First-principles data

TaBr5* + Si* -> TaBr4* + SiBr* step on the Si-terminated TaSi2(10-12) slab by optB88-vdW//rev-vdW-DF2 (remark: this method puts whole depositions too far uphill) -> reaction energy with each species adsorbed separately -0.56 eV
a-HfO2 (6.7 OH/nm²), reaction O-H* + Ru(EtCp)2 → O-Ru(EtCp)* + EtCpH (Ru(EtCp)2 = bis(ethylcyclopentadienyl)ruthenium) at a full inhibitor layer of bis(dimethylamino)dimethylsilane (bound by SiMe2(NMe2)2 + H* → SiC4H12N* + C2H7N; 1.7 per nm²), supercell area of 1.19 nm² by rev-vdW-DF2//r²SCAN+rVV10 (remark: not checked against measurements; a surface atom is drawn up, over an unknown barrier; one patch of a glass that a learned potential made; the separated products may be too high) -> ΔE, separated reactants → separated products 3.12 eV